Computed values

Q: What does r2SCAN+rVV10 give for the neutral point defect V<sub>Y</sub> in YInAl<sub>2</sub>N<sub>4</sub> [I-4] (vs. pure elements, 40 atoms/cell)?
A: The defect formation enthalpy ΔH<sub>f</sub> is 8.83 eV.

Q: What does LAK give for the neutral point defect V<sub>Ag</sub> in AgGaAl<sub>5</sub> [P4/mmm] (vs. pure elements, 28 atoms/cell) (remark: doubtful: it includes the strain energy of another functional's geometry)?
A: The defect formation enthalpy ΔH<sub>f</sub> is 0.82 eV.

Q: What does hybrid DFT (HSE06) give for a neutral V_S center in CsIrS2 (cesium iridium sulfide) [P63/mmc] (32-atom supercell, referenced to the pure elements) (remark: doubtful: it includes the strain energy of another functional's geometry)?
A: The defect formation enthalpy ΔH<sub>f</sub> is 3.36 eV.

Task: estimate the DFT-LDA result for the neutral point defect V<sub>Pb</sub> in PbTi<sub>2</sub>O<sub>5</sub> [Pmmn] (vs. pure elements, 32 atoms/cell) (remark: doubtful: it includes the strain energy of another functional's geometry).
Answer: defect formation enthalpy ΔH<sub>f</sub> 4.49 eV

Q: What does MS-PBEl give for a neutral Ba vacancy in Ba2Ag4Bi3Sb [P-4m2] (30-atom cell, from the pure elements) (remark: doubtful: it includes the strain energy of another functional's geometry)?
A: The defect formation enthalpy ΔH<sub>f</sub> is 3.69 eV.

Task: estimate the MS0 result for the neutral point defect V<sub>Te</sub> (site 3 of 3) in Hf<sub>3</sub>S<sub>2</sub>SeTe<sub>3</sub> [Cm] (vs. pure elements, 27 atoms/cell) (remark: doubtful: it includes the strain energy of another functional's geometry).
Answer: defect formation enthalpy ΔH<sub>f</sub> 2.66 eV

Q: What does PBEsol+D3(BJ) give for the neutral point defect As<sub>i</sub> in In<sub>5</sub>AlAs<sub>6</sub> [Pm] (vs. pure elements, 24 atoms/cell) (remark: doubtful: it includes the strain energy of another functional's geometry)?
A: The defect formation enthalpy ΔH<sub>f</sub> is 2.35 eV.

Task: estimate the DFT (PBEsol) result for the neutral point defect V<sub>Sn</sub> (site 2 of 3) in Ba<sub>2</sub>Pd<sub>3</sub>AuSn<sub>4</sub> [P-4m2] (vs. pure elements, 30 atoms/cell).
Answer: defect formation enthalpy ΔH<sub>f</sub> 2.07 eV